[r2SCAN+rVV10] lead metavanadate (PbV₂O₆) [C2/m]: hole effective mass along b = 2.1 m_0, mh at 26° to the (001) plane normal = 4.5 m_0